Compound  Functional  Remark  Total activation energy for diffusion along [001] [eV]  Total activation energy for diffusion along [1-30] [eV]  Minimum activation energy over directions, referenced to bulk diffusion [eV]  Qgb,min − Q_bulk + E_seg [eV]
S diffusion along the Σ5 (310)[001] symmetric tilt grain boundary in bcc Mo  RPBE  the same calculation in r2SCAN missed its lab check  1.17  1.17  -1.58  -3.58